First-principles data

PBEsol at r²SCAN's lattice run on rhombohedral LaAlO3 [R-3c, No. 167], defect pair of the hydrogen interstitial and fluorine on the oxygen site, C1 geometry, q = 0 finished: length of the H–Al bond at the defect center in a supercell of 80 lattice sites with single-k-point sampling = 1.878 Å, length of the F–Al bond at the defect center in a supercell of 80 lattice sites with single-k-point sampling = 1.907 Å